First-principles data

Compound & Symmetry & Case & Functional & Remark & Result \\
\hline
KBa$_{4}$O$_{5}$ & Immm & - & r²SCAN+rVV10 & the magnetic order is undecided & largest atomic moment 0.23 μB; magnetisation 0.06 T; size of the spin polarisation at Fermi level 97 %; lead of parallel spins over the best other order 0.0 meV per magnetic atom \\
monazite-type LaVO$_{4}$ & - & - & the study of doping limits (r²SCAN, against HSE06's band edges) & - & n-type doping limit below the conduction-band bottom 0.28 eV \\
matlockite-type CaBrF & - & - & DFT (r2SCAN) & - & bulk modulus 24 GPa \\
ordered Hf$_{0.75}$Zr$_{0.25}$N & P6$_{3}$/mmc & Se interstitial & DFT (r2SCAN) & with one N atom pushed out of its site, with the framework broken & binding energy of one added Se atom -6.88 eV \\